Computed values

Compound, System, Theory, Remark, Absolute IR intensity A per cell (E-field perpendicular to the surface) [km/mol]
amorphous SiO2 surface carrying 4.1 × 10¹⁴ OH/cm², "band of the wag of CH2 bonded to two C (one mode per cell) at the reacting site after the step O-H* + O-Si(nPr)Cl2* → (O)2Si(nPr)Cl* + HCl (earlier: Si(nPr)Cl3 binds at O-H and loses Cl as HCl), A_cell = 1.5 nm²", r²SCAN+rVV10, "not checked against measurements; one small patch, and a learned potential made the glass; the product may have lower forms", 1.4